Relaxed structures from a DFT study of the etch step (*C)3CH + H2O(g) + H2O(g) → (*C)3C(OH) + H2(g) + H2O(g) (H2O replacing H, with a second H2O as the proton's relay) on diamond(111), with one H on each top C atom

They can include metastable forms, forms that only their symmetry keeps from distorting, and reference structures, such as a clean host or a free molecule. Many lattices were held, and may come from another functional. Learned potentials proposed many of the starting structures, and made any amorphous part.

A slab (96 C, 32 H and 1 O atoms), relaxed in r2SCAN+rVV10 with the first 48 atoms held:
129
Lattice="10.0616 0 0 -5.0308 8.7136 0 0 0 20" pbc="T T F"
H 1.258 0.726 6
H 3.773 0.726 6
H 6.288 0.726 6
H 8.804 0.726 6
H 0 2.905 6
H 2.515 2.905 6
H 5.031 2.905 6
H 7.546 2.905 6
H -1.258 5.083 6
H 1.258 5.083 6
H 3.773 5.083 6
H 6.288 5.083 6
H -2.515 7.261 6
H 0 7.261 6
H 2.515 7.261 6
H 5.031 7.261 6
C 1.258 0.726 7.101
C 3.773 0.726 7.101
C 6.288 0.726 7.101
C 8.804 0.726 7.101
C 0 2.905 7.101
C 2.515 2.905 7.101
C 5.031 2.905 7.101
C 7.546 2.905 7.101
C -1.258 5.083 7.101
C 1.258 5.083 7.101
C 3.773 5.083 7.101
C 6.288 5.083 7.101
C -2.515 7.261 7.101
C 0 7.261 7.101
C 2.515 7.261 7.101
C 5.031 7.261 7.101
C 0 0 7.614
C 2.515 0 7.614
C 5.031 0 7.614
C 7.546 0 7.614
C -1.258 2.178 7.614
C 1.258 2.178 7.614
C 3.773 2.178 7.614
C 6.288 2.178 7.614
C -2.515 4.357 7.614
C 0 4.357 7.614
C 2.515 4.357 7.614
C 5.031 4.357 7.614
C -3.773 6.535 7.614
C -1.258 6.535 7.614
C 1.258 6.535 7.614
C 3.773 6.535 7.614
C 0 0 9.155
C 2.515 0 9.155
C 5.031 0 9.156
C 7.546 0 9.156
C -1.258 2.178 9.155
C 1.258 2.179 9.158
C 3.773 2.179 9.156
C 6.288 2.179 9.156
C -2.515 4.357 9.156
C 0 4.357 9.157
C 2.516 4.358 9.157
C 5.031 4.357 9.156
C -3.773 6.535 9.155
C -1.258 6.535 9.157
C 1.258 6.535 9.156
C 3.773 6.535 9.157
C 0 1.452 9.668
C 2.516 1.452 9.668
C 5.031 1.452 9.669
C 7.546 1.452 9.669
C -1.258 3.631 9.669
C 1.258 3.633 9.672
C 3.773 3.631 9.669
C 6.288 3.631 9.669
C -2.516 5.809 9.669
C 0.002 5.809 9.67
C 2.514 5.809 9.671
C 5.031 5.809 9.669
C -3.773 7.987 9.668
C -1.258 7.987 9.669
C 1.258 7.987 9.669
C 3.773 7.987 9.669
C 0 1.45 11.214
C 2.516 1.45 11.214
C 5.031 1.452 11.216
C 7.546 1.452 11.216
C -1.26 3.631 11.216
C 1.258 3.63 11.225
C 3.776 3.632 11.216
C 6.288 3.631 11.216
C -2.515 5.809 11.216
C -0.002 5.811 11.218
C 2.518 5.811 11.218
C 5.031 5.809 11.216
C -3.773 7.987 11.216
C -1.257 7.987 11.215
C 1.258 7.988 11.216
C 3.773 7.987 11.215
C 1.258 0.726 11.702
C 3.774 0.725 11.702
C 6.289 0.725 11.703
C 8.803 0.725 11.702
C -0.005 2.901 11.703
C 2.521 2.901 11.704
C 5.032 2.904 11.703
C 7.546 2.904 11.703
C -1.26 5.083 11.706
C 1.258 5.086 11.722
C 3.775 5.083 11.707
C 6.289 5.083 11.703
C -2.515 7.261 11.703
C 0 7.264 11.707
C 2.516 7.264 11.707
C 5.031 7.262 11.703
H 1.257 0.726 12.807
H 3.773 0.724 12.808
H 6.289 0.724 12.809
H 8.803 0.724 12.808
H -0.03 2.874 12.809
H 2.544 2.877 12.81
H 5.032 2.905 12.809
H 7.545 2.905 12.809
H -1.26 5.087 12.808
H 3.775 5.087 12.809
H 6.289 5.083 12.809
H -2.515 7.26 12.809
H -0.001 7.262 12.809
H 2.516 7.262 12.809
H 5.03 7.262 12.809
O 1.262 5.15 13.162
H 1.233 4.253 13.506

A slab (96 C, 32 H and 1 O atoms), relaxed in r2SCAN+rVV10 with the first 48 atoms held:
129
Lattice="10.0616 0 0 -5.0308 8.7136 0 0 0 20" pbc="T T F"
H 1.258 0.726 6
H 3.773 0.726 6
H 6.288 0.726 6
H 8.804 0.726 6
H 0 2.905 6
H 2.515 2.905 6
H 5.031 2.905 6
H 7.546 2.905 6
H -1.258 5.083 6
H 1.258 5.083 6
H 3.773 5.083 6
H 6.288 5.083 6
H -2.515 7.261 6
H 0 7.261 6
H 2.515 7.261 6
H 5.031 7.261 6
C 1.258 0.726 7.101
C 3.773 0.726 7.101
C 6.288 0.726 7.101
C 8.804 0.726 7.101
C 0 2.905 7.101
C 2.515 2.905 7.101
C 5.031 2.905 7.101
C 7.546 2.905 7.101
C -1.258 5.083 7.101
C 1.258 5.083 7.101
C 3.773 5.083 7.101
C 6.288 5.083 7.101
C -2.515 7.261 7.101
C 0 7.261 7.101
C 2.515 7.261 7.101
C 5.031 7.261 7.101
C 0 0 7.614
C 2.515 0 7.614
C 5.031 0 7.614
C 7.546 0 7.614
C -1.258 2.178 7.614
C 1.258 2.178 7.614
C 3.773 2.178 7.614
C 6.288 2.178 7.614
C -2.515 4.357 7.614
C 0 4.357 7.614
C 2.515 4.357 7.614
C 5.031 4.357 7.614
C -3.773 6.535 7.614
C -1.258 6.535 7.614
C 1.258 6.535 7.614
C 3.773 6.535 7.614
C 0.001 0 9.155
C 2.515 0 9.155
C 5.031 0 9.155
C 7.546 0 9.156
C -1.257 2.178 9.156
C 1.258 2.179 9.157
C 3.773 2.179 9.156
C 6.288 2.179 9.156
C -2.515 4.357 9.156
C 0 4.357 9.157
C 2.516 4.357 9.157
C 5.031 4.357 9.156
C -3.773 6.535 9.155
C -1.258 6.535 9.157
C 1.258 6.535 9.157
C 3.773 6.535 9.157
C 0 1.452 9.668
C 2.516 1.452 9.669
C 5.031 1.452 9.668
C 7.546 1.453 9.669
C -1.258 3.631 9.67
C 1.258 3.633 9.672
C 3.773 3.631 9.67
C 6.288 3.631 9.669
C -2.516 5.809 9.668
C 0.002 5.808 9.671
C 2.514 5.808 9.671
C 5.031 5.809 9.669
C -3.773 7.987 9.668
C -1.258 7.987 9.668
C 1.258 7.987 9.668
C 3.773 7.987 9.668
C 0 1.452 11.215
C 2.516 1.453 11.215
C 5.031 1.453 11.216
C 7.547 1.452 11.216
C -1.258 3.63 11.216
C 1.258 3.627 11.221
C 3.774 3.63 11.217
C 6.288 3.631 11.217
C -2.516 5.809 11.215
C -0.003 5.808 11.221
C 2.518 5.808 11.221
C 5.031 5.809 11.216
C -3.773 7.988 11.216
C -1.259 7.988 11.214
C 1.258 7.99 11.216
C 3.775 7.988 11.214
C 1.258 0.726 11.702
C 3.773 0.726 11.702
C 6.289 0.727 11.703
C 8.804 0.726 11.702
C -0.003 2.902 11.708
C 2.519 2.902 11.708
C 5.031 2.905 11.704
C 7.546 2.905 11.704
C -1.262 5.081 11.707
C 1.258 5.078 11.722
C 3.777 5.082 11.708
C 6.289 5.083 11.703
C -2.516 7.261 11.702
C -0.001 7.265 11.702
C 2.517 7.265 11.702
C 5.031 7.261 11.703
H 1.257 0.728 12.807
H 3.771 0.726 12.808
H 6.289 0.727 12.809
H 8.805 0.726 12.808
H -0.004 2.899 12.809
H 2.519 2.899 12.81
H 5.03 2.905 12.81
H 7.548 2.905 12.809
H -1.266 5.079 12.809
H 3.78 5.079 12.81
H 6.289 5.083 12.809
H -2.516 7.26 12.808
H -0.021 7.289 12.809
H 2.536 7.288 12.809
H 5.031 7.263 12.808
O 1.258 4.995 13.156
H 1.247 5.892 13.504
